According to rev-vdW-DF2//r²SCAN+rVV10, the reaction [C4H9S]* + HfCpCl3 → Cl* + [C4H9S]Hf(C5H5)Cl2 (HfCpCl3 = trichloro(cyclopentadienyl)hafnium) at a full inhibitor layer of butanethiol (bound by BuSH + OH* → C4H9S* + H2O; 3.3 per nm²), less one molecule per cell, on a-HfO$_{2}$ (6.7 OH/nm²) (1.19 nm² cell) (remark: not checked against measurements; one patch of a glass that a learned potential made) has a ΔE, separated reactants → separated products of 0.56 eV.